When O segregant at the Σ3 (111)[1-10] STGB in bcc Ta (1 solute atom per 0.76 nm²) is calculated with r2SCAN meta-GGA (remark: not checked against measurements; the host has moments that may be an artifact), the E(solute at its most stable site on either fracture surface) − E(solute on an interstitial site in bulk Ta) is -1.15 eV.